Computed values

Formula & Space group & Case & Method & Result \\
\hline
C40 TaSi2 & P6422 & - & vdW-DF3-opt1 & N(E) within ~0.2 eV of EF 0.369 states/eV per atom \\
tetragonal Mn-Zn-Ga compound Mn5ZnGa4 & P4/mmm & (001) plane strained biaxially by +2.4% & SOGGA11 & N(E) within ~0.2 eV of EF 0.562 states/eV per atom; spin polarisation near the Fermi level -30.52 %; maximum site-projected spin moment 2.433 Bohr magnetons \\
orthorhombic TiSiGe & Amm2 & - & MGGAC & N(E) within ~0.2 eV of EF 0.238 states/eV per atom \\
orthorhombic Sr-Ni-Pb compound SrNiPb2 & Cmcm & - & vdW-DF-cx & N(E) within ~0.2 eV of EF 0.612 states/eV per atom \\